First-principles data

PBEsol predicts that FeTeS (space group P2_1/c, #14) (-1% strain applied along the [010] axis) (remark: doubtful) has an average DOS within approximately ±0.4 eV of the Fermi level of 0.517 states/eV per atom.

PBE predicts that Y2Cl3 (space group C2/m) (+2.4% biaxial strain in the (001) plane) (remark: doubtful) has an electron band mass of 2.34 m₀.

CHGNet 0.3.0+D3(BJ) (machine-learned potential) gives InAl5N6 (space group P3m1) (at 15 GPa) a volume of 10.4 Å³ per atom.

MACE-MPA-0+D3(BJ) (machine-learned potential) gives TlNbC2 (space group P63mc) a formation energy per atom of 0.88 eV/atom.

PBE predicts that NaZn2Ge2 (space group I4/mmm) (at 0.5 GPa) has an average DOS within approximately ±0.2 eV of the Fermi level of 0.204 states/eV per atom.

Measurements on unstrained SnO (P4/nmm) find a band gap of 0.7 eV (indirect, approximate). HSE06@PBE predicts that stannous oxide (space group Pmn2_1, #31) (biaxial ε_∥ = -1.2%, (010) plane) has a theoretical band gap of 2.20 eV.

PBE+U predicts that LiLa4NiO8 (space group Cmmm, #65) has a maximum spin magnetic moment on a single atom of 1.020 μB.

LDA gives Ti4CdSnC2 (space group P-6m2, #187) (biaxial ε_∥ = -1.2%, (0001) plane) a volume of 13.9 Å³ per atom.

LDA gives Ca3GeS (space group Imma, #74) (-4.5% strain along [010], no Poisson relaxation) an E(ε) − E(0) of 12.52 meV atom⁻¹ and a σ_uniaxial (tensile > 0) of -3.508 GPa.

PET-MAD-S 1.6 (machine-learned potential) gives CsRbFCl (space group P4/mmm) a formation energy per atom of -2.44 eV/atom.

MACE-MPA-0 (machine-learned potential) gives In2PN (space group P-4m2) a volume of 20.5 Å³ per atom.

LDA gives bismuth (space group C2/m, #12) an average DOS within approximately ±0.4 eV of the Fermi level of 0.533 states/eV per atom.

r²SCAN+rVV10 predicts that MnCoC2O6 (space group R-3) has a net spin moment of 0.20 Bohr magnetons per atom.

PBEsol predicts that VRuS4 (space group P2_1/c, #14) (external pressure of 5 GPa) has an average DOS within approximately ±0.4 eV of the Fermi level of 0.339 states/eV per atom, a spin polarisation of the electronic states near the Fermi level of 9.39 % and a maximum spin magnetic moment on a single atom of 2.240 μB.

When PbTe (Fm-3m) is measured, the smallest direct gap is 0.32 eV (rocksalt, 300 K). PBE gives B1 lead(II) telluride a theoretical direct band gap of 0.832 eV.

PBEsol predicts that SnCdGe2N4 (space group Cm) has a ⟨d_NN⟩ (Cd site, 3-fold coordination) of 2.341 angstrom.